Computed values

Crystal  Space group  System  Theory  Minimum W–W nearest-neighbor distance [Å]  Closest W···Cu contact [Å]  Closest W···Al contact [Å]  Minimum Cu–Cu nearest-neighbor distance [Å]  Closest Cu···Al contact [Å]  Minimum Al–Al nearest-neighbor distance [Å]
CuAl2 (copper dialuminide)  I4/mcm, No. 140  random distribution of W on the Al sublattice, Al-site fraction 4%, overall site fraction 2.9/100  DFT-PBEsol  3.29  2.64  2.54  2.34  2.45  2.59